Calculated properties

Calculations on hcp titanium with PET-MAD-S 1.6 (machine-learned potential) yield a wavenumber of the lowest-lying optical phonon at the Brillouin zone centre (negative if imaginary) of 117.8 cm^-1.